Crystal & Case & Method & Hirshfeld atomic charge of Pt [e] & net charge on each carbonyl ligand from Hirshfeld population analysis [e] & Hirshfeld charge on MeNC [e] & Hirshfeld spin population on the Pt atom & Hirshfeld spin density on each carbonyl ligand & Hirshfeld spin population on the methyl isocyanide ligand \\
\hline
gaseous Pt(CO)3(CNMe)⁺ & doublet, cation of: tricarbonyl(methyl isocyanide)platinum & ωB97X-D3(BJ) & 0.29 & 0.13 & 0.32 & 0.46 & 0.15 & 0.10 \\